PBEsol ΔSCF on r2SCAN+rVV10 geometries run on fluorinated monoclinic HfO2(001) with 7.6 × 10¹⁴ bridging F atoms/cm², F atom (bonded to N; one of 3 alike) of intact adsorbed NF3, adsorbate coverage of 0.95 per nm² (remark: not checked against measurements; one of several forms of this termination; the surface is metastable, as it has a lower form; at best metastable, as a reacted form is lower; less sure, as electrons probably drifted into a level that the hole pulls down) finished: F 1s XPS chemical shift referenced to the F atom bonded to N in the free NF3 molecule = -0.62 eV